DFT results

r2SCAN+U run on CrLaSbO₆ (P2/c) finished: ρ = 5.65 g/cm³, energy relative to competing phases = 7 meV/atom
r2SCAN run on HgF₂ (Pnma) finished: ρ = 9.83 g/cm³, energy relative to competing phases = 82 meV/atom, atomization energy per atom = 2.27 eV/atom; vs experiment: HgF2 (Fm-3m): cohesive energy 2.25 eV per atom (heats of formation)